PBE0-D3(BJ) gives the gas-phase reaction Pb(NMe2)2 → Pb(NMe2) + NMe2 an initial-state Pb-N bond length for the ligand that is lost of 2.140 Å, a total Wiberg-Mayer bond order to the leaving ligand of 0.97, a relaxed force constant of the dissociating bond of 230 N/m, a QTAIM charge of the leaving ligand in the reactant of -0.51 e and a D$_{e}$ to unrelaxed fragments of 218 kJ/mol.